DFT results

According to optB86b-vdW on r²SCAN geometries, Os impurity in WSi2 [I4/mmm] (rich limits set by the pure elements or spontaneous vacancies, ignoring other compounds) (remark: the same calculation in r2SCAN missed its lab check; may not be converged with the cell's size; this route is in doubt) has an equilibrium E_a for W-vacancy-assisted diffusion from the ground-state site, W-rich of 9.17 eV and an equilibrium E_a for W-vacancy-assisted diffusion from the ground-state site, Si-rich of 8.24 eV.
According to HSE06-D3(BJ)//r²SCAN+rVV10, the reaction SiH2Cl2 → SiH2Cl* + Cl* (dissociative adsorption) on m-ZrO2(-111) surface, adsorbate-free (1.33 nm² cell) has a calculated electronic gap of the thin slab model with its surface states prior to the reaction step of 5.25 eV, a vacuum-referenced highest occupied level of the unreacted slab of -7.57 eV, a slab LUMO energy relative to vacuum before the reaction step of -2.32 eV and a calculated thin-slab E_g including surface states in the adsorbed-product state of 4.82 eV.